Simulation summary

Within r²SCAN, the (114) surface of GaSi2C4P in I-42m (remark: may be polar) is found to have a surface energy σ of 3.11 J/m^2.
Within r²SCAN, intermetallic ScMnCo₂(331) surface in Fm3̄m, #225 is found to have a surface energy σ of 2.00 J/m^2.
Zn₃Al₆SiP₄Se₈(106) surface in I4̄2m, #121 was studied in r²SCAN, where its surface energy σ equals 0.77 J/m^2.
Within r²SCAN, intermetallic Na₁₄Tl(221) surface in P4₂/mnm, #136 is found to have a surface energy σ of 0.25 J/m^2.
The (201) surface of KWO3 in Pn-3 was studied in r²SCAN (remark: may be polar), where its surface energy σ equals 0.81 J/m^2.
Within r²SCAN, Ni₂Pt₈Cu₃Zn₂Al(101) surface in P4/mmm, #123 is found to have a surface energy σ of 1.63 J/m^2.
Within r²SCAN, the (10-12) surface of La3InN2 in P63/mmc is found to have a surface energy σ of 0.69 J/m^2.
The (210) surface of Sn6As4OS in Pm was studied in r²SCAN, where its surface energy σ equals 0.37 J/m^2.
The (001) surface of RbLaIr4Ge2Si2 in P4/mmm (another cut) was studied in r²SCAN, where its surface energy σ equals 0.50 J/m^2.
The (210) surface of ScNi3Cu2 in P213 was studied in r²SCAN, where its surface energy σ equals 2.12 J/m^2.
ordered Ti₃Ge₀.₅Si₀.₅(201) surface in P4̄, #81 was studied in r²SCAN, where its surface energy σ equals 2.11 J/m^2.
Y₅Ge₃C(0001) surface in P6₃/mcm, #193 (another cut) was studied in r²SCAN, where its surface energy σ equals 1.32 J/m^2.
MgSi₂O₅(010) surface in Pnna, #52 was studied in r²SCAN (remark: may be polar), where its surface energy σ equals 3.49 J/m^2.
Within r²SCAN, the (101) surface of Tb6InSi2 in Immm is found to have a surface energy σ of 1.14 J/m^2.
ordered MgSe₀.₇₅S₀.₂₅(331) surface in P4̄3m, #215 was studied in r2SCAN+rVV10, where its surface energy σ equals 0.82 J/m^2.
Within r²SCAN, intermetallic NiBe₃(331) surface in Fm3̄m, #225 (no spin) (remark: perhaps lowered by a distortion) is found to have a surface energy σ of 2.33 J/m^2.
Within r²SCAN, the (103) surface of Ta4MnSi3 in I4/mcm is found to have a surface energy σ of 2.76 J/m^2.
digallium tritelluride(001) surface in C222₁, #20 was studied in r2SCAN+rVV10, where its surface energy σ equals 0.48 J/m^2.
Within r²SCAN, intermetallic Ti₆Ru₇Al(011̄2) surface in R3̄, #148 is found to have a surface energy σ of 3.10 J/m^2.
ordered Hg₀.₅Zn₀.₅AsP(210) surface in P2₁/c, #14 was studied in r²SCAN, where its surface energy σ equals 0.43 J/m^2.
Within r2SCAN+rVV10, the (102) surface of Cu4MgBeSi2Te8 in P-4 (remark: may be polar) is found to have a surface energy σ of 0.56 J/m^2.
The (103) facet of K₂Li₂Zn₃S₅ (potassium lithium zinc sulfide) in I4̄, #82 was studied in r²SCAN, where its surface energy σ equals 0.42 J/m^2.
Within r2SCAN+rVV10, the (110) facet of Ba₄BiSe₃ (barium bismuth selenide) in Pm3̄m, #221 is found to have a surface energy σ of 0.54 J/m^2.
Within r²SCAN, Ga₅Rh₃GeO₁₄(101̄1) surface in R3, #146 (remark: may be polar) is found to have a surface energy σ of 1.42 J/m^2.